{"compound": "N3 Nb1 V1 Zr1", "space_group": "P-3m1", "method": "SevenNet-l3i5 (machine-learned potential)", "VRH shear modulus G [GPa]": 120.0, "Young's modulus (Voigt–Reuss–Hill average) [GPa]": 312.1, "elastic constant C11 [GPa]": 402.5, "elastic constant C12 [GPa]": 119.3, "elastic constant C13 [GPa]": 196.8, "elastic constant C33 [GPa]": 581.0}
{"compound": "GdLiO2", "space_group": "R-3m", "method": "SevenNet-0 (machine-learned potential)", "average volume per atom [A^3/atom]": 16.0}
{"compound": "As1 Bi1 Ca1 Sr1 Zn1", "space_group": "Cmc21", "method": "r2SCAN", "volumetric mass density [g/cm³]": 5.654, "mean nearest-neighbour (NN) spacing [Å]": 2.857, "lattice parameter a [Å]": 4.463, "lattice parameter b [Å]": 17.75, "unit cell dimension c [Å]": 7.075, "average nearest-neighbor distance around As (CN = 2) [Å]": 2.669}
{"compound": "B1 C1 La4 Pd2 Zn2", "space_group": "I4/mmm", "system": "[100] axis strained by +2.4%, remaining dimensions unchanged", "method": "PET-MAD-S 1.6 (machine-learned potential)", "lowest zone-center optical phonon frequency (negative if imaginary) [cm^-1]": 31.08}
{"compound": "S5 Te3 V3 Zr1", "space_group": "P3m1", "system": "in the Hf3ZrS5Te3 lattice", "method": "HSE12s", "net spin moment [μB/atom]": 0.42}
{"compound": "Au1 Br4 In1 Rb2", "space_group": "P2/m", "method": "HSE06", "computed electronic band gap [eV]": 3.35}
{"compound": "O4 Rh1 Sc1 Zn1", "space_group": "Imma", "system": "biaxial ε∥ = +0.75%, (100) plane", "method": "HSE06", "computed lowest direct bandgap [eV]": 2.609}
{"compound": "N1 Sc1 V2", "space_group": "Cmmm", "method": "r2SCAN+SOC", "ΔEf [eV/atom]": -0.83}
{"compound": "Ag1 Sc1 Se2", "space_group": "P3m1", "method": "PBEsol", "conduction-band effective mass [m0]": 0.77}
{"compound": "Pd1 Si2 Zr2", "space_group": "P4/mbm", "method": "r2SCAN", "average volume per atom [A^3/atom]": 16.9}
{"compound": "BaPdIn2", "space_group": "Cmcm", "method": "optPBE-vdW", "ΔEf [eV/atom]": -0.57}
{"compound": "Ca2 Cd1 O6 Se1", "space_group": "R-3", "method": "r2SCAN+D3(BJ)", "remark": "doubtful: it includes the strain energy of another functional's geometry", "ΔEf [eV/atom]": -1.97}
{"compound": "N4 Nb1 Ti2 Zr1", "space_group": "R3m", "method": "SOGGA", "remark": "doubtful: it includes the strain energy of another functional's geometry", "ΔEf [eV/atom]": -1.75}
{"compound": "CuIn5S4Se4", "space_group": "P-42m", "method": "r2SCAN", "remark": "doubtful", "harmonic mean of the directional hole effective masses [m0]": 1.478}
{"compound": "BaRhSbO6", "space_group": "P312", "method": "mBJ", "harmonic mean of the directional hole effective masses [m0]": 3.187, "largest atomic spin magnetic moment [Bohr magnetons]": 1.141}
{"compound": "Bi1 I6 K2 Li1", "space_group": "R3", "method": "WC", "computed electronic band gap [eV]": 2.32}